Calculated properties

Task: estimate the ωB97M-V/SMD//B3LYP-D4 result for aqueous ScCl2(H2O)-NHSc(OH)2(H2O) (before any attack on the bond shown by the dash).
Answer: Sc-N Wiberg bond order (bond to the leaving group) 0.54, intrinsic atomic orbital charge on the central Sc 1.23 e, intrinsic atomic orbital charge on the leaving N -1.03 e, HOMO energy -10.532 eV and LUMO energy (may be a diffuse state) 0.423 eV